{"formula": "(001)-oriented Ir2Ni surface", "sg": "I4/mmm", "case": "21.6 Å film", "xc": "vdW-DF3-opt1", "remark": "doubtful: it includes the strain energy of another functional's geometry", "surface energy γ [J/m2]": 3.4}
{"formula": "(100)-oriented Hf2Te surface", "sg": "C2/m", "case": "7.5 Å film", "xc": "HSE", "remark": "doubtful: it includes the strain energy of another functional's geometry", "surface energy γ [J/m2]": 0.9}